According to r2SCAN meta-GGA, a Ga atom (bonded to 4 O; 3.03 Å from the defect) at an O vacancy (charge +2; the missing O was bonded to 3 In and 1 Ga; nearest metals In at 2.4 Å, In at 2.4 Å, In at 2.7 Å, Ga at 3.0 Å and Ga at 3.5 Å) in amorphous In-Ga oxide (In:Ga = 3:1) (remark: not checked against measurements; a learned potential made the glass; includes a lasting rearrangement of the glass; without the cell's charged background, about 0.2 eV higher per unit of positive charge; with the core hole its sign may differ) has an initial-state Ga 1s binding-energy shift (relative to its element's mean in the defect-free film) of 0.12 eV and an initial-state Ga 1s binding-energy shift (relative to the same atom without the defect) of 0.07 eV.